First-principles data

Within r2SCAN, ordered In<sub>0.2</sub>Al<sub>0.8</sub>N (Imm2) is found to have a hole effective mass (harmonic mean over directions) of 1.110 m₀.